[r²SCAN-D4//ωB97X-D3(BJ)] dissociative electron attachment to gas-phase MoF₂Cl yielding MoFCl⁻ + F (remark: not checked against measurements): thermochemical threshold energy at 0 K = 3.52 eV